Relaxed structures from a DFT study of interstitial Na at the Frank partial of interstitial type in Si (Fd-3m)

They can include metastable forms and reference structures, such as a clean host or a free molecule. Learned potentials proposed many of the starting structures, and made any amorphous part.

The defect in the dipole's cell (NaSi624, charge +3), relaxed in r2SCAN:
625
Lattice="20.0514 -20.3168 -0.0005 20.2121 20.3168 -0.0013 0 0 15.3992" pbc="T T T"
Si 25.361 -12.387 0.027
Si 18.647 -9.755 0.02
Si 14.116 -9.165 0.005
Si 20.895 -9.007 0.042
Si 14.133 -6.774 0.044
Si 25.544 6.799 0.045
Si 18.797 9.017 0.039
Si 25.572 9.189 0.004
Si 21.044 9.77 0.017
Si 14.338 12.394 0.02
Si 25.371 -10.042 0.063
Si 27.659 -9.518 0.104
Si 27.652 -7.134 0.12
Si 20.918 -6.657 0.081
Si 29.922 -6.562 0.132
Si 23.197 -5.971 0.102
Si 16.367 -5.9 0.069
Si 23.234 -3.596 0.14
Si 16.379 -3.521 0.119
Si 11.801 -2.818 0.122
Si 18.655 -2.74 0.13
Si 21.02 2.748 0.129
Si 23.292 3.536 0.121
Si 16.448 3.602 0.141
Si 23.314 5.916 0.067
Si 16.492 5.977 0.1
Si 9.774 6.561 0.134
Si 18.77 6.667 0.079
Si 12.043 7.139 0.12
Si 12.036 9.523 0.103
Si 14.324 10.049 0.059
Si 29.941 -4.165 0.183
Si 25.521 -2.892 0.169
Si 18.703 -0.369 0.192
Si 20.977 0.376 0.192
Si 14.163 2.892 0.169
Si 27.788 2.934 0.228
Si 9.762 4.161 0.181
Si 25.503 -0.47 0.279
Si 14.176 0.472 0.279
Si 11.917 -0.3 0.425
Si 27.757 0.299 0.451
Si 31.404 1.339 1.44
Si 8.312 -1.347 1.474
Si 6.025 -1.137 1.599
Si 33.691 1.141 1.59
Si 35.866 -1.956 1.73
Si 33.758 -1.121 1.651
Si 5.972 1.128 1.667
Si 3.864 1.964 1.739
Si 37.846 1.983 1.735
Si 22.102 18.349 1.731
Si 19.955 19.16 1.746
Si 19.777 -19.145 1.754
Si 17.571 -15.993 1.836
Si 6.386 -4.771 1.84
Si 8.506 -3.644 1.841
Si 31.195 3.637 1.84
Si 33.31 4.781 1.838
Si 19.941 15.212 1.85
Si 22.136 16.009 1.833
Si 24.123 -16.051 1.874
Si 19.765 -15.197 1.855
Si 13.082 -13.209 1.869
Si 19.756 -12.867 1.899
Si 15.265 -12.232 1.888
Si 21.991 -12.138 1.923
Si 15.272 -9.875 1.927
Si 10.806 -9.576 1.893
Si 17.499 -9.018 1.948
Si 10.857 -7.197 1.89
Si 33.335 -4.739 1.896
Si 35.633 -4.256 1.864
Si 6.37 4.745 1.906
Si 28.834 7.217 1.891
Si 22.189 9.032 1.946
Si 28.883 9.597 1.893
Si 24.415 9.893 1.926
Si 17.708 12.148 1.919
Si 24.428 12.249 1.886
Si 19.942 12.881 1.895
Si 26.612 13.22 1.866
Si 13.256 13.251 1.945
Si 26.443 -13.244 1.951
Si 28.739 -10.436 2.032
Si 22.008 -9.803 1.964
Si 24.285 -9.179 1.989
Si 31.001 -7.493 2.043
Si 24.304 -6.816 2.023
Si 17.516 -6.657 1.99
Si 26.585 -6.2 2.048
Si 12.977 -6.035 1.972
Si 19.777 -5.882 2.009
Si 12.967 -3.599 2.037
Si 19.908 5.891 2.008
Si 26.697 6.086 1.984
Si 13.107 6.206 2.048
Si 22.167 6.671 1.989
Si 15.388 6.824 2.022
Si 8.699 7.498 2.044
Si 15.409 9.187 1.986
Si 17.686 9.813 1.961
Si 10.958 10.442 2.032
Si 26.619 -3.793 2.083
Si 19.807 -3.519 2.05
Si 28.899 -3.15 2.135
Si 22.094 -2.789 2.069
Si 15.226 -2.739 2.051
Si 22.115 -0.412 2.124
Si 17.567 0.42 2.124
Si 24.425 2.748 2.062
Si 17.587 2.796 2.069
Si 10.793 3.154 2.139
Si 19.872 3.528 2.051
Si 26.653 3.662 2.128
Si 13.072 3.799 2.084
Si 15.302 -0.344 2.177
Si 24.381 0.351 2.179
Si 28.818 -0.711 2.432
Si 10.885 0.717 2.422
Si 8.839 -0.078 3.338
Si 30.878 0.082 3.315
Si 5.049 -1.926 3.546
Si 34.667 1.938 3.536
Si 32.545 -1.59 3.564
Si 2.894 -1.155 3.646
Si 36.822 1.17 3.639
Si 7.175 1.594 3.584
Si 20.784 -18.336 3.68
Si 36.857 -1.145 3.654
Si 2.869 1.16 3.668
Si 18.943 18.351 3.675
Si 20.838 -15.993 3.776
Si 23.056 -15.253 3.802
Si 16.471 -15.228 3.764
Si 16.431 -12.906 3.809
Si 23.08 -12.939 3.845
Si 18.644 -12.097 3.827
Si 11.954 -10.234 3.818
Si 9.709 -6.545 3.804
Si 5.186 -4.217 3.756
Si 9.732 -4.154 3.789
Si 32.252 -3.876 3.814
Si 7.447 3.884 3.827
Si 29.966 4.163 3.785
Si 34.515 4.227 3.753
Si 29.987 6.555 3.801
Si 32.121 7.717 3.795
Si 27.736 10.251 3.818
Si 21.051 12.111 3.824
Si 27.785 12.615 3.796
Si 23.262 12.923 3.806
Si 16.619 12.951 3.839
Si 23.228 15.244 3.764
Si 16.648 15.265 3.793
Si 18.866 16.009 3.769
Si 25.362 -12.386 3.876
Si 25.372 -10.041 3.912
Si 18.647 -9.756 3.87
Si 14.115 -9.168 3.854
Si 20.895 -9.007 3.891
Si 14.133 -6.776 3.894
Si 20.919 -6.656 3.93
Si 16.366 -5.901 3.918
Si 23.315 5.916 3.919
Si 16.491 5.977 3.95
Si 18.769 6.667 3.929
Si 25.542 6.808 3.905
Si 18.796 9.018 3.889
Si 25.57 9.196 3.858
Si 21.043 9.771 3.867
Si 14.324 10.05 3.909
Si 14.337 12.395 3.871
Si 27.66 -9.516 3.953
Si 27.653 -7.132 3.969
Si 29.921 -6.554 3.98
Si 23.198 -5.969 3.951
Si 29.937 -4.153 4.025
Si 23.239 -3.594 3.99
Si 16.379 -3.521 3.969
Si 25.526 -2.885 4.016
Si 11.801 -2.818 3.971
Si 18.655 -2.741 3.979
Si 18.704 -0.369 4.042
Si 20.978 0.376 4.042
Si 21.016 2.748 3.982
Si 27.894 2.829 3.987
Si 14.161 2.892 4.018
Si 23.287 3.535 3.979
Si 16.446 3.602 3.99
Si 9.763 4.161 4.031
Si 9.775 6.561 3.984
Si 12.043 7.139 3.97
Si 12.036 9.523 3.953
Si 25.514 -0.464 4.128
Si 14.175 0.472 4.128
Si 11.917 -0.299 4.275
Si 27.773 0.308 4.275
Si 8.314 -1.346 5.324
Si 31.403 1.353 5.307
Si 6.027 -1.136 5.448
Si 33.689 1.146 5.44
Si 33.748 -1.118 5.493
Si 5.977 1.128 5.517
Si 19.764 -19.144 5.597
Si 35.857 -1.953 5.577
Si 3.87 1.965 5.588
Si 37.828 1.982 5.572
Si 22.1 18.35 5.58
Si 19.953 19.161 5.594
Si 24.125 -16.05 5.723
Si 17.566 -15.994 5.683
Si 19.761 -15.198 5.704
Si 13.081 -13.209 5.717
Si 19.754 -12.867 5.748
Si 15.263 -12.232 5.737
Si 10.806 -9.579 5.741
Si 10.857 -7.199 5.739
Si 6.387 -4.77 5.69
Si 33.333 -4.735 5.742
Si 35.632 -4.253 5.713
Si 8.506 -3.643 5.691
Si 31.191 3.647 5.686
Si 33.308 4.781 5.685
Si 28.834 7.211 5.734
Si 28.884 9.591 5.74
Si 24.427 12.253 5.736
Si 19.942 12.882 5.744
Si 26.612 13.221 5.716
Si 19.939 15.213 5.699
Si 22.135 16.009 5.682
Si 26.444 -13.243 5.801
Si 21.99 -12.138 5.772
Si 15.272 -9.875 5.776
Si 22.008 -9.803 5.813
Si 24.285 -9.178 5.839
Si 17.499 -9.018 5.797
Si 17.516 -6.657 5.839
Si 12.977 -6.036 5.822
Si 6.371 4.745 5.756
Si 26.711 6.054 5.82
Si 22.165 6.672 5.838
Si 22.188 9.033 5.796
Si 15.409 9.187 5.836
Si 17.685 9.815 5.81
Si 24.411 9.9 5.775
Si 17.707 12.15 5.767
Si 13.256 13.254 5.794
Si 28.739 -10.435 5.882
Si 31 -7.49 5.889
Si 24.304 -6.815 5.873
Si 26.586 -6.199 5.897
Si 19.777 -5.882 5.858
Si 26.621 -3.791 5.93
Si 12.967 -3.6 5.887
Si 19.808 -3.519 5.9
Si 22.096 -2.788 5.917
Si 15.225 -2.74 5.901
Si 24.456 2.748 5.899
Si 17.583 2.795 5.918
Si 19.865 3.528 5.899
Si 26.715 3.616 5.888
Si 13.072 3.799 5.934
Si 19.906 5.891 5.857
Si 13.107 6.206 5.898
Si 15.387 6.824 5.872
Si 8.699 7.499 5.894
Si 10.958 10.444 5.88
Si 28.9 -3.146 5.982
Si 22.119 -0.412 5.972
Si 15.3 -0.345 6.026
Si 17.564 0.419 5.973
Si 24.384 0.352 6.024
Si 10.793 3.154 5.99
Si 28.817 -0.705 6.269
Si 10.886 0.717 6.273
Si 8.839 -0.078 7.189
Si 30.876 0.08 7.168
Si 5.049 -1.926 7.395
Si 32.546 -1.589 7.412
Si 7.175 1.594 7.436
Si 34.671 1.939 7.383
Si 20.783 -18.335 7.52
Si 2.895 -1.155 7.494
Si 36.855 -1.145 7.5
Si 2.868 1.16 7.512
Si 36.824 1.17 7.488
Si 18.942 18.351 7.522
Si 20.839 -15.993 7.623
Si 16.47 -15.228 7.614
Si 5.186 -4.217 7.605
Si 9.732 -4.155 7.639
Si 29.963 4.167 7.632
Si 34.512 4.228 7.6
Si 29.985 6.557 7.648
Si 32.12 7.716 7.644
Si 27.786 12.613 7.645
Si 23.228 15.245 7.613
Si 16.648 15.266 7.641
Si 18.866 16.009 7.619
Si 23.057 -15.254 7.651
Si 16.431 -12.906 7.658
Si 23.08 -12.939 7.694
Si 25.362 -12.386 7.726
Si 18.643 -12.097 7.677
Si 11.954 -10.235 7.667
Si 18.646 -9.756 7.719
Si 14.114 -9.168 7.704
Si 20.895 -9.007 7.741
Si 14.133 -6.776 7.743
Si 9.709 -6.546 7.654
Si 32.254 -3.876 7.663
Si 7.447 3.885 7.677
Si 25.544 6.803 7.731
Si 18.796 9.017 7.738
Si 25.572 9.192 7.698
Si 21.043 9.771 7.717
Si 27.737 10.247 7.665
Si 21.051 12.111 7.673
Si 14.336 12.396 7.719
Si 23.262 12.924 7.657
Si 16.619 12.951 7.689
Si 25.372 -10.041 7.762
Si 27.66 -9.516 7.803
Si 27.653 -7.132 7.817
Si 20.918 -6.657 7.78
Si 29.921 -6.556 7.828
Si 23.198 -5.97 7.8
Si 16.366 -5.902 7.768
Si 23.239 -3.594 7.838
Si 16.378 -3.522 7.818
Si 11.801 -2.818 7.821
Si 18.654 -2.741 7.828
Si 21.017 2.747 7.823
Si 27.893 2.828 7.808
Si 23.289 3.534 7.807
Si 16.445 3.602 7.841
Si 23.315 5.915 7.764
Si 16.491 5.977 7.8
Si 9.775 6.561 7.834
Si 18.768 6.667 7.778
Si 12.043 7.139 7.82
Si 12.036 9.524 7.802
Si 14.324 10.051 7.759
Si 29.939 -4.157 7.868
Si 25.526 -2.886 7.863
Si 18.701 -0.37 7.889
Si 20.973 0.375 7.886
Si 14.161 2.892 7.869
Si 9.763 4.161 7.881
Si 25.517 -0.464 7.974
Si 14.176 0.471 7.979
Si 11.917 -0.3 8.125
Si 27.778 0.308 8.118
Si 8.312 -1.347 9.175
Si 31.408 1.352 9.154
Si 6.025 -1.136 9.298
Si 33.753 -1.121 9.339
Si 33.694 1.142 9.285
Si 19.778 -19.144 9.442
Si 35.862 -1.954 9.426
Si 5.972 1.128 9.366
Si 3.864 1.964 9.437
Si 37.846 1.984 9.412
Si 22.103 18.35 9.428
Si 19.956 19.161 9.44
Si 17.571 -15.993 9.529
Si 6.386 -4.771 9.539
Si 8.506 -3.644 9.54
Si 31.188 3.645 9.532
Si 33.306 4.781 9.534
Si 19.941 15.213 9.547
Si 22.136 16.009 9.532
Si 24.123 -16.051 9.573
Si 19.765 -15.197 9.552
Si 13.08 -13.209 9.566
Si 19.756 -12.867 9.597
Si 15.263 -12.232 9.586
Si 21.991 -12.138 9.622
Si 15.271 -9.875 9.626
Si 10.806 -9.578 9.59
Si 17.499 -9.019 9.647
Si 10.857 -7.198 9.589
Si 33.334 -4.736 9.591
Si 35.633 -4.254 9.563
Si 6.37 4.745 9.605
Si 28.836 7.211 9.583
Si 22.189 9.032 9.644
Si 28.884 9.591 9.59
Si 24.415 9.893 9.621
Si 17.708 12.148 9.615
Si 24.428 12.249 9.585
Si 19.942 12.881 9.594
Si 26.612 13.22 9.564
Si 13.256 13.253 9.643
Si 26.443 -13.244 9.651
Si 28.739 -10.436 9.731
Si 22.008 -9.803 9.663
Si 24.285 -9.179 9.688
Si 31.001 -7.492 9.737
Si 24.304 -6.815 9.722
Si 17.515 -6.657 9.689
Si 26.587 -6.2 9.745
Si 12.977 -6.036 9.671
Si 19.776 -5.883 9.707
Si 12.967 -3.6 9.736
Si 19.805 -3.52 9.749
Si 24.43 2.747 9.738
Si 19.872 3.528 9.746
Si 26.664 3.649 9.663
Si 19.908 5.891 9.706
Si 26.699 6.078 9.658
Si 13.107 6.206 9.748
Si 22.167 6.67 9.685
Si 15.388 6.823 9.721
Si 8.699 7.499 9.744
Si 15.409 9.186 9.685
Si 17.686 9.813 9.66
Si 10.958 10.443 9.73
Si 26.621 -3.792 9.777
Si 28.906 -3.156 9.826
Si 22.092 -2.791 9.764
Si 15.226 -2.74 9.751
Si 22.107 -0.414 9.817
Si 17.566 0.419 9.823
Si 17.587 2.795 9.767
Si 10.793 3.154 9.84
Si 13.071 3.799 9.785
Si 15.302 -0.344 9.877
Si 24.369 0.349 9.86
Si 28.838 -0.717 10.106
Si 10.885 0.717 10.123
Si 8.838 -0.078 11.038
Si 30.896 0.086 11.023
Si 5.047 -1.926 11.245
Si 34.705 1.945 11.21
Si 32.558 -1.592 11.263
Si 2.892 -1.155 11.345
Si 36.864 -1.146 11.346
Si 36.852 1.169 11.327
Si 7.172 1.594 11.284
Si 20.78 -18.336 11.374
Si 2.865 1.16 11.365
Si 34.525 4.229 11.44
Si 18.95 18.349 11.37
Si 20.838 -15.994 11.473
Si 23.056 -15.254 11.501
Si 16.48 -15.226 11.461
Si 16.433 -12.904 11.506
Si 23.079 -12.94 11.544
Si 18.646 -12.096 11.526
Si 11.953 -10.233 11.517
Si 9.709 -6.546 11.503
Si 5.186 -4.218 11.455
Si 9.732 -4.154 11.488
Si 32.258 -3.878 11.516
Si 7.446 3.884 11.527
Si 29.957 4.162 11.479
Si 29.982 6.557 11.502
Si 32.12 7.717 11.492
Si 25.572 9.19 11.55
Si 27.736 10.25 11.514
Si 21.051 12.11 11.523
Si 27.785 12.615 11.494
Si 16.621 12.947 11.537
Si 23.263 12.921 11.506
Si 23.228 15.243 11.463
Si 16.652 15.26 11.488
Si 18.869 16.007 11.468
Si 25.362 -12.387 11.576
Si 25.372 -10.042 11.611
Si 18.646 -9.757 11.568
Si 14.115 -9.167 11.553
Si 20.894 -9.01 11.59
Si 14.133 -6.775 11.593
Si 20.915 -6.66 11.629
Si 23.193 -5.977 11.65
Si 16.366 -5.901 11.618
Si 27.792 2.88 11.581
Si 23.314 5.916 11.614
Si 16.492 5.977 11.649
Si 18.77 6.667 11.628
Si 25.543 6.8 11.585
Si 18.797 9.017 11.588
Si 21.044 9.77 11.566
Si 14.324 10.049 11.608
Si 14.338 12.393 11.568
Si 27.659 -9.517 11.653
Si 27.652 -7.134 11.667
Si 29.922 -6.561 11.678
Si 29.943 -4.163 11.714
Si 23.228 -3.604 11.688
Si 16.378 -3.521 11.668
Si 25.513 -2.906 11.711
Si 11.801 -2.818 11.671
Si 18.655 -2.741 11.678
Si 18.704 -0.369 11.741
Si 20.978 0.376 11.739
Si 21.02 2.748 11.676
Si 14.163 2.892 11.718
Si 23.292 3.536 11.663
Si 16.448 3.602 11.69
Si 9.762 4.161 11.731
Si 9.774 6.561 11.684
Si 12.042 7.139 11.67
Si 12.036 9.523 11.652
Si 25.462 -0.49 11.817
Si 14.176 0.471 11.828
Si 27.714 0.234 11.916
Si 11.917 -0.3 11.975
Si 8.312 -1.347 13.024
Si 31.596 1.342 12.991
Si 6.025 -1.137 13.148
Si 33.843 1.116 13.147
Si 33.78 -1.146 13.185
Si 5.972 1.128 13.216
Si 19.77 -19.144 13.297
Si 35.887 -1.972 13.274
Si 3.864 1.964 13.288
Si 37.836 1.983 13.273
Si 22.101 18.35 13.28
Si 19.953 19.16 13.293
Si 24.123 -16.051 13.423
Si 17.569 -15.993 13.382
Si 19.764 -15.199 13.404
Si 13.087 -13.19 13.415
Si 19.755 -12.868 13.448
Si 15.272 -12.226 13.436
Si 10.806 -9.577 13.44
Si 10.857 -7.197 13.438
Si 6.386 -4.771 13.389
Si 33.339 -4.743 13.44
Si 35.641 -4.267 13.413
Si 8.506 -3.644 13.39
Si 31.253 3.675 13.375
Si 33.352 4.804 13.384
Si 28.83 7.218 13.432
Si 28.882 9.597 13.439
Si 24.428 12.248 13.435
Si 19.943 12.881 13.444
Si 26.612 13.22 13.415
Si 19.941 15.212 13.398
Si 22.136 16.008 13.382
Si 26.443 -13.244 13.501
Si 21.99 -12.14 13.472
Si 15.274 -9.87 13.476
Si 22.006 -9.805 13.513
Si 24.283 -9.182 13.539
Si 17.501 -9.016 13.497
Si 17.516 -6.655 13.539
Si 12.977 -6.035 13.521
Si 6.37 4.745 13.455
Si 26.699 6.075 13.517
Si 22.167 6.67 13.536
Si 22.189 9.032 13.495
Si 15.41 9.186 13.535
Si 17.686 9.814 13.51
Si 24.415 9.891 13.473
Si 17.708 12.148 13.467
Si 13.258 13.248 13.492
Si 28.739 -10.436 13.581
Si 31.001 -7.493 13.589
Si 24.299 -6.82 13.573
Si 26.581 -6.208 13.597
Si 19.777 -5.882 13.558
Si 26.605 -3.803 13.632
Si 12.967 -3.599 13.586
Si 19.806 -3.519 13.599
Si 22.093 -2.79 13.617
Si 15.226 -2.739 13.6
Si 24.434 2.749 13.598
Si 17.588 2.795 13.618
Si 19.873 3.528 13.598
Si 26.671 3.647 13.584
Si 13.072 3.799 13.634
Si 19.908 5.891 13.556
Si 13.107 6.205 13.598
Si 15.388 6.823 13.571
Si 8.698 7.498 13.594
Si 10.958 10.442 13.58
Si 28.893 -3.199 13.682
Si 22.113 -0.413 13.673
Si 15.302 -0.344 13.726
Si 17.567 0.419 13.673
Si 24.377 0.352 13.727
Na 29.136 1.93 13.662
Si 10.793 3.154 13.689
Si 28.802 -0.781 13.994
Si 10.885 0.716 13.973
Si 30.923 0.041 14.834
Si 8.838 -0.078 14.888
Si 5.047 -1.926 15.095
Si 32.586 -1.613 15.111
Si 7.173 1.593 15.134
Si 34.711 1.945 15.116
Si 20.779 -18.336 15.226
Si 2.892 -1.155 15.195
Si 36.861 -1.149 15.203
Si 2.865 1.16 15.215
Si 36.856 1.167 15.2
Si 18.948 18.349 15.225
Si 20.838 -15.994 15.324
Si 16.481 -15.224 15.315
Si 5.185 -4.217 15.305
Si 9.732 -4.154 15.338
Si 34.526 4.232 15.31
Si 29.986 6.585 15.348
Si 32.127 7.726 15.346
Si 27.785 12.614 15.345
Si 23.228 15.243 15.313
Si 16.652 15.26 15.345
Si 18.869 16.007 15.319
Si 23.056 -15.254 15.351
Si 16.434 -12.903 15.359
Si 23.079 -12.94 15.395
Si 18.646 -12.095 15.377
Si 11.955 -10.227 15.367
Si 9.709 -6.546 15.353
Si 32.257 -3.892 15.362
Si 7.446 3.884 15.376
Si 29.974 4.204 15.356
Si 27.736 10.249 15.366
Si 21.051 12.11 15.373
Si 16.621 12.947 15.39
Si 23.263 12.921 15.356
